[r²SCAN] Ni2GaAl2 (space group P-3m1): E_form = -0.56 eV atom⁻¹
[r²SCAN] orthorhombic LaNiIn4 (space group Cmcm): E_form = -0.49 eV atom⁻¹
[r²SCAN] Ti6CSe2 (space group P-62m): E_form = -0.73 eV atom⁻¹
[r2SCAN+rVV10] trigonal K2AgIrBr6 (space group P-3m1): E_form = -1.00 eV atom⁻¹
[r²SCAN] BaMnTeO6 (space group P312): E_form = -2.03 eV atom⁻¹
[r2SCAN+rVV10] Cu2HgSiSe3S (space group Cm): E_form = -0.38 eV atom⁻¹
[r²SCAN] tetragonal ZrNb4C4 (space group I4/m): E_form = -0.72 eV atom⁻¹
[r²SCAN] Ti2MoCu (space group Fm-3m): E_form = -0.11 eV atom⁻¹
[r²SCAN] tetragonal YZr2Sn (space group I4/mmm): E_form = -0.33 eV atom⁻¹
[r²SCAN] orthorhombic ZrCuSn (space group Pnma): E_form = -0.43 eV atom⁻¹
[HSE] monoclinic NaGaW2O8 (space group C2/c): E_form = -2.09 eV atom⁻¹
[r²SCAN] Ti3AlC (space group P4/mbm): E_form = -0.67 eV atom⁻¹
[r²SCAN] delafossite CuInO2 (space group R-3m): E_form = -1.33 eV atom⁻¹
[r2SCAN+rVV10] Y6MnBi2 (space group P-62m): E_form = -0.59 eV atom⁻¹
[r²SCAN] trigonal SrAlGeF (space group P3m1): E_form = -1.78 eV atom⁻¹
[HSE] hexagonal dysprosium indate: E_form = -2.67 eV atom⁻¹
[HSE] cubic Y3ScO6 (space group Ia-3): E_form = -3.70 eV atom⁻¹
[r2SCAN+D4] laitakarite (Bi4Se3): E_form = -0.31 eV atom⁻¹
[r2SCAN+rVV10] enargite-type copper thiophosphate: E_form = -0.38 eV atom⁻¹
[r²SCAN] cubic AgMn4Se8 (space group F-43m): E_form = -0.62 eV atom⁻¹
[r²SCAN] Zr4Cu2In5 (space group I4/mmm): E_form = -0.25 eV atom⁻¹
[r2SCAN+rVV10] orthorhombic MgAlH5 (space group C222_1): E_form = -0.16 eV atom⁻¹
[r2SCAN+rVV10] orthorhombic Ta7Mo (space group Cmmm): E_form = -0.05 eV atom⁻¹
[r²SCAN] orthorhombic K2CuP (space group Cmcm): E_form = -0.44 eV atom⁻¹